## Mn₇Fe₉ in Pm-3m, Cu_Fe center (next to 8 Fe), 1 in 18
r²SCAN results
D(E) averaged from about 0.4 eV below to about 0.4 eV above E_F: 1.038 states/eV per atom
spin polarisation in the vicinity of the Fermi level: 32.03 %
total spin magnetic moment of the cell: 56.34 μ_B
largest local spin magnetic moment μ_spin: 2.499 μ_B

## ScZrIrCo in F-43m
PBEsol results
D(E) averaged from about 0.4 eV below to about 0.4 eV above E_F: 0.666 states/eV per atom
spin polarisation in the vicinity of the Fermi level: 2.40 %
largest local spin magnetic moment μ_spin: 0.996 μ_B

## Ti₂Ge in I4/mmm
HSE06 results
D(E) averaged from about 0.2 eV below to about 0.2 eV above E_F: 0.739 states/eV per atom

## AgCuTl2Cl6 in I4/mmm, Pb substituting for Tl, 1 in 8
rMS-RPBEl results
D(E) averaged from about 0.4 eV below to about 0.4 eV above E_F: 0.256 states/eV per atom

## (11-20) CsPbTlBr₆ surface in P312, 3.8 Å film
HSE06 results
calculated E_g (direct): 3.058 eV

## TaIr₈ in I4/mmm
SevenNet-l3i5 (machine-learned potential) results
lowest zone-center optical phonon frequency (negative if imaginary): 85.75 cm-1

## Ca₃Cu₂O₄Br₂ in I4/mmm, free-standing 2D crystal, 2 layers
r2SCAN+D3(BJ)-ATM results
WF: 5.74 eV

## Ti₂Pd₃Te₈Se₂ in P3m1, Nb_Ti center (next to 3 Se and 3 Te), 1 in 6
PET-OMAD-S (machine-learned potential) results
remark: doubtful: it includes the strain energy of another functional's geometry
substitution energy E_sub: 1.12 eV

## Ta₂Nb₇ in C2/m, Hf_Nb center (site 1 of 4), 1 in 28
PBEsol results
D(E) averaged from about 0.4 eV below to about 0.4 eV above E_F: 1.362 states/eV per atom

## Au₂Ag₃In₂ in C2/m, Pd_Ag center (next to 5 Ag, 4 Au and 3 In), 1 in 12
HSE06 results
D(E) averaged from about 0.4 eV below to about 0.4 eV above E_F: 0.228 states/eV per atom

## AgTl₂I₃ in R-3, Cl_I center (1-fold site), 1 in 18
HSE06 results
substitution energy E_sub: -0.35 eV

## Ba₃Au₄ in Immm
vdW-DF3-opt1 results
remark: doubtful: it includes the strain energy of another functional's geometry
E_f: -0.74 eV/atom

## Y2VPO8 in I-4m2, Sb substituting for P, 1 in 4
HSE06 results
remark: doubtful: it includes the strain energy of another functional's geometry
substitution energy E_sub: 5.44 eV

## W₃MoSe₆Te₂ in Imm2, neutral Mo_W center (next to 6 Se), 24-atom cell, from the pure elements
LDA results
remark: doubtful: it includes the strain energy of another functional's geometry
ΔE_f: -0.36 eV

## (110) Zr₄N surface in Cmce, 5.6 Å film
HSE06 results
calculated bandgap energy: 0.00 eV

## (010) SnGe₅ surface in P2₁/m, 4.1 Å film, hydrogen-capped
r²SCAN results
ionisation energy: 5.02 eV

## (010) ZrMoGe surface in Pnma, 7.1 Å film
r²SCAN results
D(E) averaged from about 0.2 eV below to about 0.2 eV above E_F: 0.557 states/eV per atom

## VGe₂ in Fmmm
PBEsol results
volume per atom: 14.3 Å^3/atom

## Mg₅AgZn₂ in Fmmm, neutral Oᵢ center, 32-atom cell
PBEsol results
D(E) averaged from about 0.4 eV below to about 0.4 eV above E_F: 0.309 states/eV per atom

## KIrS2 in R-3m
PBEsol results
bulk modulus B: 77 GPa

## CaMg₄Ag₂ in P4₂/mnm
PET-OMAD-S (machine-learned potential) results
E_f: -0.19 eV/atom

## InAl₄As₄Sb in R3m, neutral As_Sb center, 40-atom cell
r²SCAN results
average nearest-neighbor outward relaxation at the defect site: -0.132 angstrom
largest atomic shift in the host crystal: 0.153 angstrom

## Ga₅Al₃N₈ in R3m, B_Ga center (site 4 of 5), 20% B
r²SCAN results
calculated widest band gap in the vicinity of the Fermi level: 2.761 eV
calculated E_gap (HOMO-LUMO): 2.761 eV

## (010) PtNi₃Si₄ surface in P2₁/m, 8.5 Å film
r²SCAN results
WF: 4.78 eV